Q: What does rev-vdW-DF2 give for a two-dimensional structure of BiSbSeTe₂ (space group R3m, No. 160) (number of layers: 2)?
A: The electron affinity is 4.6 eV.

Task: estimate the DFT (r2SCAN) result for a Va_Pd (q = 0) center (site 5 of 5) in MgMnPd₁₄ (space group P4/mmm, No. 123) (32-atom simulation cell) (remark: doubtful).
Answer: total spin moment ms of the cell 13.9 μ_B

Task: estimate the SevenNet-l3i5 (machine-learned potential) result for a Ni_Cr center (next to 2 Cr and 6 V) in V₃Cr₃Mn₂ (space group Pmmm, No. 47) (1/12 substitution).
Answer: substitution energy 0.4 eV

Q: What does DFT (PBEsol) give for Fe₂NiGa (space group P4/mmm, No. 123)?
A: The bulk modulus B is 190 GPa.

Q: What does r2SCAN+rVV10 give for CdAt₂ (space group R-3m, No. 166)?
A: The volume is 39 Å³/atom.

Q: What does DFT (r2SCAN) give for 1T-NbSe₂?
A: The electronic DOS in a window of about ±0.4 eV centered on the Fermi energy is 0.529 states/eV per atom.

Q: What does DFT (PBEsol) give for FeCo₅ (space group P-62m, No. 189)?
A: The formation energy is 0.0 eV atom⁻¹.

Q: What does BEEF-vdW give for Ca₂Au₃InGa₄ (space group P-4m2, No. 115)?
A: The electronic DOS in a window of about ±0.4 eV centered on the Fermi energy is 0.420 states/eV per atom.

Q: What does HSEsol give for the (001) surface of Pb₂CdS₃ (space group Immm, No. 71) (t_film = 6.1 Å)?
A: The ionization potential is 4.6 eV.

Task: estimate the mTASK result for a Hf_W center in tetragonal WO₃ (space group P4/nmm, No. 129) (doped with 25% hafnium).
Answer: total spin moment ms of the cell 2 μ_B and highest spin magnetic moment among all atomic sites 0.763 μ_B

Q: What does SOGGA give for the (110) surface of W₄Mo₅ (space group I4/mmm, No. 139) (t_film = 6.7 Å) (remark: doubtful: it includes the strain energy of another functional's geometry)?
A: The surface formation energy is 3.5 J/m^2.

Task: estimate the DFT (PBEsol) result for BaAs (space group P-1, No. 2).
Answer: volume 32 Å³/atom

Q: What does MACE-MPA-0 (machine-learned potential) give for the (110) surface of PdCuAl₂ (space group Fm-3m, No. 225) (t_film = 10.6 Å)?
A: The surface formation energy is 1.0 J/m^2.

Task: estimate the DFT (r2SCAN) result for a neutral Ca vacancy (next to 10 Ca and 2 Mg) in Ca5Mg (space group P-62m) (36-atom cell).
Answer: average nearest-neighbor outward relaxation at the defect site -0.035 Å and greatest distance moved by any host atom 0.283 Å

Task: estimate the SCAN+rVV10 result for Mg₄Sc₄Sn₄PN₁₁ (space group P1, No. 1) (dopant pair: middle) (remark: doubtful: the cells may differ in a second way, such as a distortion that only some of them made, so their differences needn't come from the stated change).
Answer: calculated widest gap in the density of states around EF 2.218 eV and calculated HOMO-LUMO gap 2.218 eV

Q: What does DFT (r2SCAN) give for the (110) surface of MoMnIrSi (space group F-43m) (6.3 Å film) (remark: doubtful)?
A: The surface formation energy is 2.3 J/m^2.

Q: What does r2SCAN+rVV10 give for a Bᵢ (q = 0) center in ordered Ca₄Sb₂.₅P₀.₅ (space group I-4, No. 82) (28-atom simulation cell)?
A: The electronic DOS in a window of about ±0.4 eV centered on the Fermi energy is 0.357 states/eV per atom.

Task: estimate the r2SCAN+D3(BJ) result for Y10Ga3As3 (space group P-62m).
Answer: electronic DOS in a window of about ±0.4 eV centered on the Fermi energy 0.603 states/eV per atom

Q: What does hybrid DFT (HSE06) give for Zn substituting for Al (10-fold site) in ScV4Al8 (space group I4/mmm) (1 in 16)?
A: The substitution energy is 0.8 eV.

Q: What does HISS give for the (110) surface of Co₂ZnGe (space group P4/mmm, No. 123) (t_film = 4.0 Å) (remark: doubtful: it includes the strain energy of another functional's geometry)?
A: The surface formation energy is -0.2 J/m^2.

Task: estimate the hybrid DFT (HSE06) result for a Va_Ta (q = 0) center in TaMo₄ (space group I4/mmm, No. 139) (25-atom simulation cell).
Answer: electronic DOS in a window of about ±0.4 eV centered on the Fermi energy 0.522 states/eV per atom

Q: What does hybrid DFT (HSE06) give for GaBP₂ (space group P-4m2, No. 115)?
A: The calculated widest gap in the density of states around EF is 1.189 eV and the calculated HOMO-LUMO gap is 1.189 eV.

Task: estimate the r2SCAN-L result for Zr₃Ni₂Si₄ (space group C2/m, No. 12) (remark: doubtful: it includes the strain energy of another functional's geometry).
Answer: formation energy -0.8 eV atom⁻¹

Q: What does hybrid DFT (HSE06) give for Ni substituting for Au in Y2IrAuC (space group P4/mmm) (12.5% Ni)?
A: The electronic DOS in a window of about ±0.4 eV centered on the Fermi energy is 0.283 states/eV per atom.

Task: estimate the r2SCAN+D3(BJ) result for a Va_In (q = 0) center in Ag₂In₂GeO₆ (space group C2/m, No. 12) (33-atom simulation cell) (remark: doubtful: the moment doesn't fit the electron count, so bands are partly filled on this k-mesh).
Answer: total spin moment ms of the cell 1.39 μ_B and highest spin magnetic moment among all atomic sites 0.197 μ_B

Task: estimate the DFT (PBEsol) result for Ru substituting for Rh in NbRhNi2 (space group Pmmn) (1 in 8).
Answer: electronic DOS in a window of about ±0.4 eV centered on the Fermi energy 0.681 states/eV per atom

Q: What does WC give for Mg substituting for Ag (4-fold site) in Sr2Ag3ZnAl4 (space group C222) (1 in 9) (remark: doubtful: it includes the strain energy of another functional's geometry)?
A: The substitution energy is 0.4 eV.

Task: estimate the r2SCAN+rVV10 result for Y₃Zr₂N₄ (space group P-3m1, No. 164).
Answer: electronic DOS in a window of about ±0.4 eV centered on the Fermi energy 0.379 states/eV per atom

Q: What does DFT (PBEsol) give for a Va_Zr (q = 0) center in Zr₂Fe₃Ge (space group P6₃/mmc, No. 194) (36-atom cell, chemical potentials of the pure elements)?
A: The E_f is 3.1 eV.

Q: What does r2SCAN+SOC give for the (110) surface of Ti₂RuAu (space group P4/mmm, No. 123) (t_film = 8.6 Å)?
A: The surface formation energy is 1.8 J/m^2.

Task: estimate the r2SCAN+rVV10 result for an In_Ir (q = 0) center in Ir₂Ni₄In₂C (space group P4/mmm, No. 123) (36-atom simulation cell) (remark: doubtful: the average over energy may be far from the value at the Fermi level itself, and can even change the other way).
Answer: electronic DOS in a window of about ±0.4 eV centered on the Fermi energy 0.453 states/eV per atom

Task: estimate the HSEsol result for the (001) surface of La₄GeSb (space group P2₁/m, No. 11) (t_film = 8.6 Å) (remark: doubtful: it includes the strain energy of another functional's geometry).
Answer: surface formation energy 1.0 J/m^2